formula; symmetry; method; result
CsAg₂MnCl₆; P1̄; HSE06 hybrid DFT; "highest Mn on-site moment magnitude within atom-centered spheres 4.47 μB; highest Ag on-site moment magnitude within atom-centered spheres 0.21 μB; highest Cl on-site moment magnitude within atom-centered spheres 0.10 μB"
TlLa₂NiO₆; P2₁/c; HSE06 hybrid DFT; highest Ni on-site moment magnitude within atom-centered spheres 0.96 μB